- α-gallium mononitride, nearest-neighbor As(N)–F(N) pair, charge +1, spin 1/2, about C1 symmetry, nucleus: Ga with 3 N at 1.92 to 1.94 Å, 2.9 Å from the atom with the most spin: DFT-HSE06 (remark: this charge is never the stable one) quadrupole coupling eQVzz/h of ⁶⁹Ga 62.4 MHz, field-gradient asymmetry η 0.11, net spin on the atom (in its Voronoi cell) 0.155 electrons, net s spin on the atom (in its PAW sphere) 0.019 electrons, net p spin on the atom (in its PAW sphere) 0.058 electrons, net d spin on the atom (in its PAW sphere) 0.012 electrons